Simulation summary

Zn2Cd3STe4 (space group Imm2) / r²SCAN / formation energy: -0.6 eV atom⁻¹
SnCu2Pd2 (space group I4mm) / DFT-LDA / formation energy: -0.2 eV atom⁻¹
CuLi2 (space group P4/mmm) / MACE-MPA-0 (machine-learned potential) / formation energy: 0.0 eV atom⁻¹
CdInAlTe4 (space group I-4) / HSE / formation energy: -0.6 eV atom⁻¹